DFT results

[r2SCAN+rVV10] P4/mbm Nb3B2(110) on I4/mmm Sr4P2O(001) (remark: this method failed a lab check: work of separation): interface separation energy = 1.56 J/m2
[r2SCAN+rVV10] Sr(0001)/Cu₂HgGeS₄(110): closest atomic contact across the interface = 2.80 Å, interface dipole Δ = -2.88 eV
[r2SCAN] B in place of Ge at the interface of PdGe(001) on Ge(111), 1.2×10¹⁴ per cm² (remark: the Fermi level reaches a band edge; an idealized interface; this method failed its lab check): electron barrier height = 0.35 eV, hole Schottky barrier height = 0.00 eV
[r2SCAN+rVV10] I4/mcm W5Si3(110) on R3m NiS(11-20): interface separation energy = 3.03 J/m2, closest atomic contact across the interface = 2.25 Å, work function of the film minus that of the substrate = -0.85 eV
[r2SCAN+rVV10] Ta₂B(211)/InAs(110): closest atomic contact across the interface = 2.20 Å, interface dipole Δ = 0.38 eV
[r2SCAN+rVV10 with HSE06 band edges] single-layer MoTe₂/NiSi₂(111) interface (remark: this method failed a lab check: a barrier's change between two contacts, against spectra): Schottky barrier Φn = 0.581 eV, Schottky barrier Φp = 0.795 eV
[r2SCAN+rVV10 with HSE06 band edges] RuAl(110) in contact with AlF₃(101̄0) (rhombohedral trifluoride structure): Schottky barrier Φn = 4.03 eV
[r2SCAN with hybrid band edges] amorphous Hf0.7Ta0.3O2.15 on SiGe3 (remark: a learned potential made the glass; this method failed its lab check): CBM of the insulator relative to the semiconductor = 1.61 eV, VBM of the semiconductor relative to the insulator = 3.33 eV